Simulation summary

At the DD-PBE0 on HSE06 geometries level, S on a lattice site adjacent to B on a lattice site in diamond-cubic Ge (at the measured lattice, charge 0, spin 1/2, about Cs symmetry, nucleus: Ge with 4 Ge at 2.44 to 2.45 Å, 3.95 Å from the atom with the most spin) (remark: the isotropic part lacks core polarization) shows an isotropic hyperfine coupling A<sub>iso</sub> of the ⁷³Ge nucleus of -19.7 MHz and a ⁷³Ge dipolar hyperfine constant T (A∥ = a<sub>iso</sub> + 2T) of -1.70 MHz.